DFT results

- scandium gallium aluminum nitride Sc$_{3}$Ga$_{2}$AlN$_{6}$ [#8], at a pressure of 12 GPa: HSEsol computed minimum direct energy gap 3.270 eV
- cadmium zinc sulfide CdZnS$_{2}$ [#122]: DFT-PBE bulk modulus B 61 GPa
- cobalt gold nickel arsenide Co$_{2}$AuNiAs$_{2}$ [#189]: DFT-PBE enthalpy of formation 0.15 eV/atom
- GeBi$_{2}$STe$_{3}$, 2D sheet, uniaxially strained in-plane by +3%, normal to a shortest lattice vector: LAK (remark: doubtful: the k-points may have missed a band edge, or a crossing of bands) computed electronic band gap 0.46 eV
- fcc Au: DFT-PBEsol bulk modulus B 176 GPa [experimental value: bulk modulus = 165 GPa]
- bismuth sulfide Bi$_{2}$S$_{3}$ [#166], +2% uniaxial strain parallel to [11-20]: PBE+D3(BJ) energy difference ΔE with respect to the unstrained lattice 2.095 meV per atom, uniaxial tensile stress (negative in compression) 1.377 GPa
- indium aluminum nitride In$_{3}$AlN$_{4}$ [#6], -1.5% isotropic strain within the (001) plane: LAK computed minimum direct energy gap 1.082 eV
- Ga$_{2}$PAs [#160], cell parameters taken from In$_{2}$PAs: SevenNet-l3i5 (machine-learned potential) wavenumber of the lowest-lying optical phonon at the Brillouin zone centre (negative if imaginary) 81.05 cm^-1